Calculated properties

* reaction CNC(CH3)NC* + O* → CNC(CH2)NC* + OH* on the Co(0001) surface: optB88-vdW//rev-vdW-DF2 (remark: not checked against measurements) energy of reaction with all species adsorbed separately 0.93 eV
* dissociation of adsorbed CCHC(C)O into adsorbed CCC(C)O and H on Mo(110): r2SCAN+rVV10//rev-vdW-DF2 (remark: not checked against measurements) energy of reaction with all species adsorbed separately -0.04 eV
* non-crystalline SiO2 with 1 mol of OH per 6 mol of Si (simulation cell Si36O75H6), reaction Si-OH + H2 → Si-H + H2O of one molecule with one Si-OH bond, for a representative 1.62 Å bond between the Si under attack (bound to 4 O) and the leaving-group O (bound to 1 H and 1 Si, bond angle 116°): PBE0-D3(BJ) on r2SCAN+rVV10 geometries (remark: the same calculation in r2SCAN+rVV10 missed its lab check on reaction energies; the glass is a bond-switching model) net reaction energy (zero at infinitely separated molecule and glass, byproduct evolved as free gas, exothermic negative) 1.04 eV
* elementary step CH2C(C)C(C)CHCHC* + * → CH2C(C)CCHCHC* + C* on Ru(0001): optB88-vdW//rev-vdW-DF2 (remark: not checked against measurements) energy of reaction with all species adsorbed separately 0.39 eV